Computed values

Q: What does rev-vdW-DF2 give for a 5-layer stack of InSe in AbbA BccB CaaC AbbA BccB stacking (site letters run upward through the stack, cations lowercase and anions uppercase) (remark: not checked against measurements)?
A: The lattice constant (fixed at the monolayer value) is 4.035 Å, the binding energy per interface between layers is 15.87 meV/Å^2, the electrostatic potential step Δφ across the slab (vacuum above minus below) is -21.8 mV and the 2D polarization P_z (+z upward, normal to the layers) is -0.193 pC/m.

Task: estimate the rev-vdW-DF2 result for the reaction RhCp(CO)2* → RhCp(CO)* + CO* on Al/Rh-terminated RhAl(110) (remark: this method missed its lab check).
Answer: activation energy from the adsorbed reactant 0.26 eV and apparent activation energy relative to the gas-phase reactant -2.38 eV

Task: estimate the optB88-vdW//rev-vdW-DF2 result for SiH3OC(CH3)(CHC(CH3)(O)) adsorbed on Sc/Si-terminated ScSi(010) (axes c < a < b) (remark: the same calculation in rev-vdW-DF2 missed its lab check on binding energies; the program warned about an electronic state; a lower, chelated state may have been missed).
Answer: harmonic Gibbs free energy of adsorption at 10 Pa and 200 °C -2.13 eV, harmonic Gibbs free energy of adsorption at 10 Pa and 300 °C -1.81 eV and harmonic Gibbs free energy of adsorption at 10 Pa and 400 °C -1.48 eV

Task: estimate the ωB97M-V/SMD//B3LYP-D4 with no outer waters result for [ZrF(OH)2(H2O)4]+ (solvent: water) (pentagonal bipyramidal, S = 0).
Answer: IAO partial charge of Zr 1.77 e, Knizia IAO charge on the ligated F atom -0.58 e, mean q_IAO per H₂O ligand 0.18 e, mean IAO fragment charge per hydroxido ligand -0.46 e and most positive IAO partial charge among the hydrogen atoms 0.440 e

Q: What does DFT-HSE06 give for w-GaN with 12.5% Zr and 4.17% compensating vacancies on the cation sublattice (stress-free, Ga40Zr6N48 SQS supercell, one configuration, monodomain) (remark: not checked against measurements)?
A: The stiffness matrix element C11 is 306 GPa, the stiffness matrix element C12 is 130 GPa, the stiffness matrix element C13 is 100 GPa, the stiffness matrix element C33 is 284 GPa and the stiffness matrix element C44 is 85 GPa.

Q: What does rev-vdW-DF2 give for CH2CCH on the Al-terminated (001) surface of θ-phase CuAl2 (remark: this method missed its lab check)?
A: The formation energy with CH4(g) and H2(g) as reference states is 2.93 eV.

Q: What does DFT-r2SCAN give for Cr on Al's site in α-Al2O3 in R-3c (net spin 1 μB at charge +2 and 2 μB at charge +1) (remark: such energies were too low in their lab check)?
A: The vertical photoluminescence energy for electron capture at charge +2 is 6.11 eV and the vertical hole photoionization energy of the defect in charge state +2 is 1.04 eV.

Task: estimate the ωB97M-V/SMD//B3LYP-D4 result for the intermediate in the aqueous cleavage of the Si-O bond of Si(CH3)3-OSiH3 (a cluster model of a low-k organosilicate) by F⁻ (3 further explicit waters, etchant at 1 mol/L, associative path; at this point: adduct).
Answer: Wiberg bond index of the Si–O bond to the leaving group 0.45, IAO partial charge of the central Si 1.54 e, partial charge on the leaving oxygen from intrinsic atomic orbital analysis -1.02 e and Wiberg index of the Si–F bond just formed 0.33

Q: What does r2SCAN-D4//PBE0-D3(BJ) give for the gas-phase reaction In(NMe2)(OiPr)2 → In(OiPr)2 + NMe2 (remark: not checked against measurements)?
A: The DH_298 (bond dissociation enthalpy) is 187.8 kJ mol⁻¹.

Q: What does optB88-vdW//r2SCAN+rVV10 give for MoOF4 adsorbed on wurtzite CoO(0001) with 5.7 bridging OH per nm² (a model of cobalt's native oxide) (1.40 nm² cell) (remark: not checked against measurements; includes a rearrangement of the surface; this method nearly closes the oxide's gap)?
A: The adsorption energy for molecular (undissociated) adsorption, negative if favourable is -2.74 eV.

Task: estimate the rev-vdW-DF2 result for Mo(NH3)F4* → Mo(NH2)(HF)F3* on the Mo/N-terminated β-Mo2N(001) surface (remark: this method puts whole depositions too far uphill).
Answer: ΔE_r (each adsorbed species calculated separately) 0.78 eV

Q: What does DFT-r2SCAN give for a free-standing 4.03 nm thick (111) film of Ag in Fm-3m (17 atomic layers, 300 K, current along [10-1]) (remark: not checked against measurements)?
A: The width-normalized ballistic conductance at ΔE_F = -0.2 eV is 45.5 G₀/nm, the width-normalized ballistic conductance at ΔE_F = -0.1 eV is 45.9 G₀/nm, the width-normalized ballistic conductance at ΔE_F = +0.1 eV is 46.7 G₀/nm and the width-normalized ballistic conductance at ΔE_F = +0.2 eV is 47.1 G₀/nm.

Q: What does RPBE ΔSCF on r2SCAN+rVV10 geometries give for an In atom (bonded to 3 C, and to O of the surface) of intact adsorbed InMe3 on O-covered Mo(110) (0.50 ML, threefold sites, 2×1) (surface coverage 0.89 nm⁻²) (remark: not checked against measurements; at best metastable, as a reacted form is lower)?
A: The core-level In 3d5/2 binding-energy shift (relative to In bonded to 3 C in gaseous InMe3, after adding the adsorbate-free surface's work function) is -1.90 eV.

Task: estimate the ωB97M-V/C-PCM//B3LYP-D4 result for aqueous-phase Y–O bond scission by HF + H3O⁺ in the Y2O3 model cluster Y(OH)F(H2O)-OY(OH)2(H2O) (route starting with metal binding of the new group, in 1 M pre-associated etchant with 3 extra explicit solvent waters) (remark: this method missed its lab check; includes the metal's uptake of water; the metal may hold too few waters; forms with a further bridge, which can be much lower, were left out).
Answer: ΔG(separated reactants → reactant complex) at 25 °C -219.7 kJ mol⁻¹, G_rel of the 1st TS (forming Y–F bond, 25 °C, zero at separated reactants) -228.4 kJ mol⁻¹, Gibbs free energy change from the separated reactants to the bond-intact intermediate bearing a new non-water ligand on the metal center at 25 °C -295.2 kJ mol⁻¹ and Gibbs free energy of the product complex relative to the separated reactants at 25 °C -224.0 kJ mol⁻¹

Task: estimate the transition-state theory on optB88-vdW//r2SCAN+rVV10 (no better than guessing on published processes) result for the initial uptake of Mo(C6H6)2 after the inhibitor (dimethylamino)trimethylsilane (100 Pa; a full layer wherever it stays) on pristine TiN(100) against an amorphous SiO2 surface carrying 4.1 OH groups per nm² (P_prec = 10 Pa) (remark: r2SCAN+rVV10 missed its lab check on sticking probabilities; first steps on ideal surfaces, not a film's selectivity; one patch of a glass that a learned potential made; the slab has a lower form; this approach missed its lab check on selectivity; uptake on SiO2 is rough).
Answer: decades of uptake selectivity, TiN(100) over SiO2, at 150 °C 27.9

Task: estimate the G₀W₀@r2SCAN + r2SCAN relaxation energies result for a Sr-on-C substitution (Sr_C) in 4H-carborundum (substitutional site 2a, coordination number 4 with Si ligands, mean bond length at the site 1.89 Å) (remark: an unsure finite-size correction; the host's gap may be too narrow; not converged with the cell's size; not checked against measurements).
Answer: transition level ε(4+/3+) measured from the VBM 0.59 eV